First-principles data

Compound & Symmetry & System & Theory & Computed E$_g$ (direct) [eV] \\
\hline
Y$_2$GeSnO$_7$ & Cm & -2.25% biaxial strain parallel to (010) & PBE & 3.474 \\